Simulation summary

crystal & system & theory & remark & zinc-67 quadrupolar coupling C_Q [MHz] & electric field gradient asymmetry parameter \\
\hline
underdense amorphous InGaZnO4 of density 5.53 g/cm³ & Zn atom (bonded to 3 O; to 4 O without the defect; 2.58 Å from the defect) at an O vacancy holding two H (charge +2; as one H on metal and a hydroxyl; the missing O was bonded to 2 In and 1 Zn; nearest metals In at 2.1 Å, In at 2.1 Å, Zn at 2.6 Å, Zn at 3.6 Å and Zn at 3.6 Å) & r²SCAN & such values missed their lab check; a learned potential made the glass & 53.5 & 0.11 \\